DFT results

crystal  symmetry  system  experiment  functional  result
Ba2Ca2As2O  I4/mmm  -  -  DFT-PBEsol  calculated direct band gap 0.374 eV
ordered In0.5Al0.5P0.5Sb0.5  P3m1  -  -  TASK  calculated direct band gap 0.928 eV
BeTlAlSe4  I-4  -  -  DD-r2SCANH  calculated direct band gap 1.848 eV
stannite Cu2ZnSiTe4  I-42m  -0.75% strain applied along the [110] axis  unstrained Cu2ZnSiTe4 (stannite, I-42m): band gap = 1.47 eV (300 K, direct)  B3LYP  calculated direct band gap 1.255 eV; E_strained − E_unstrained 0.344 meV/atom; stress along the uniaxial loading direction (positive for tension) -0.528 GPa